Simulation summary

[HSE06-D3(BJ)//r2SCAN+rVV10 with a CCSD(T) cluster correction] Si(100)-(2×1), with one F on each dimer atom, etch step (*Si)2(*SiF)Si• + F2(g) → (*Si)2(*SiF)SiF + F(g) (the dangling bond taking F from F2), 1.18 nm² cell (remark: this method missed its lab check on barriers; no saddle was found; other bonds change too; semilocal DFT tends to lower or remove radicals' barriers; the path was followed in a higher electronic state): overall barrier (largest rise from any state to a later one, desorption included) = 3.53 eV